DFT results

monoclinic ordered Hf0.5Zr0.5SSe [No. 10]
functional: PBE0@PBE
calculated smallest direct gap: 2.107 eV